Computed values

Compound & Space group & Case & Functional & Result \\
\hline
Mn$_{2}$Pd$_{3}$Ni$_{3}$ & P$\bar{4}$m2, No. 115 & point defect Ti$_{Mn}$ (next to 4 Ni and 8 Pd), 1 in every 8 substituted & GGA-PBE & density of states N(E) averaged over approximately E$_{F}$ ± 0.4 eV 0.865 states/eV per atom; spin polarisation near the Fermi level -16.67 %; M$_{tot}$ per cell 34.6 μ_B; highest spin moment of any atom 3.792 μ_B \\
TiNb & I4$_{1}$/amd, No. 141 & - & MACE-MPA-0 (machine-learned potential) & mean atomic volume 17.6 Å3/atom \\
Mg4CdS5 & R3m & - & MACE-MPA-0 (machine-learned potential) & E$_{form}$ -1.26 eV atom⁻¹ \\
alpha-quartz BeF$_{2}$ & P3$_{1}$21, No. 152 & point defect Al$_{Be}$, 1 in every 9 substituted & r2SCAN0 & computed largest spacing between adjacent energy levels near the Fermi level 6.601 eV; computed energy gap between occupied and unoccupied states 3.550 eV; M$_{tot}$ per cell 1 μ_B; highest spin moment of any atom 0.252 μ_B \\